Simulation summary

## InGa3Al4N2P6 (Cm)
r2SCAN results
energy of mixing from In2Al2NP3 and Ga2Al2NP3 in the P3m1 structure: 46.91 meV/atom